First-principles data

We ran GGA-PBEsol on Ni5AuCu4Bi2 [Cm] and found that its mean distance from the Au site to its 14 nearest neighbours is 2.741 Å.